First-principles data

CuSn(PO4)2 (#11) by DFT (r2SCAN) => bulk modulus 37 GPa